{"compound": "Ru(0001), with a quarter layer of O in hcp hollows (2×2)", "system": "Si atom (bonded to 3 O and C) of intact adsorbed (3-aminopropyl)triethoxysilane, coverage 0.57 per nm²", "method": "r²SCAN+rVV10", "shortest Si–O bond [Å]": 1.63, "maximum bond distance r_max(Si–O) [Å]": 1.67, "r(Si-C) [Å]": 1.87, "height z (z = 0 at the top heavy atom of the adsorbate-free surface) [Å]": 2.2}